DFT results

Compound	Space group	Case	Method	Remark	Result
Ni2PTe2	P63/mmc	Pt substituting for Ni, 1 in 12	rVV10	-	density of states within about 0.4 eV of the Fermi energy 0.640 states/eV per atom
rhombohedral Ni3Si4	R-3m	aluminum dopant on a silicon site (6-fold site), 1/16 substitution	r²SCAN	-	substitutional energy -0.29 eV
monoclinic LaO6ScY2 (0 1 0)	Cm	t_film = 3.7 Å	r2SCAN+D3(BJ)	-	ionization energy 4.72 eV
cubic Bi4GaIn3	P-43m	aluminum dopant on a gallium site, 1/4 substitution	r²SCAN	-	substitutional energy -0.04 eV
tetragonal AlIn2Sc5 (1 0 0)	I4/mmm	t_film = 4.5 Å	HSE06	doubtful: it includes the strain energy of another functional's geometry	surface energy 1.03 J/m2
orthorhombic InMg4Ti	Amm2	-	vdW-DF	-	density of states within about 0.4 eV of the Fermi energy 0.785 states/eV per atom; spin polarization P close to the Fermi level 12.50 %; largest atomic spin magnetic moment 1.332 μB
triclinic Pb8Se5Sn2Te5	P1	sulfur dopant on a selenium site (site 3 of 5), 1/10 substitution	r²SCAN	-	calculated width of the largest electronic gap close to EF 0.542 eV; calculated E_gap (HOMO-LUMO) 0.542 eV
monoclinic As3HfLaZn	P2_1/m	neutral antisite zinc on the arsenic sublattice (next to 1 Hf, 2 La and 3 Zn), 24-atom supercell, elemental reference states	PBEsol	-	formation enthalpy 2.01 eV
orthorhombic Cl4H2LiRb	I222	-	PBEsol	-	cell volume per atom 22.3 Å³ per atom
rhombohedral Pd4W	R-3m	neutral interstitial carbon, 35 atoms per supercell	PBEsol	-	density of states within about 0.4 eV of the Fermi energy 0.964 states/eV per atom
tetragonal AgCuIn8Ni2	P422	-	MACE-MPA-0 (machine-learned potential)	-	cell volume per atom 20.2 Å³ per atom
hexagonal CuLa2Si2Zn	P-6m2	-	PBEsol	-	bulk modulus 84 GPa